compound, theory, remark, d(W–Cl) at the transition state for the bond being cleaved [angstrom], length of the forming Cl-Si bond in the transition state [angstrom], "transition-state imaginary-mode wavenumber with immobile slab atoms, sign dropped [cm-1]", Bader charge on the adsorbate in the transition state (net) [e], zero-point energy correction to the forward activation energy [eV]
reaction WO2Cl2* + SiCl3* → WO2Cl* + SiCl4* on the Si-terminated tetragonal WSi2(112) surface, rev-vdW-DF2, "a lower path, on which other bonds change too, may exist; a much lower path may exist; further bonds break past the saddle", 3.47, 2.66, 114, -1.98, -0.03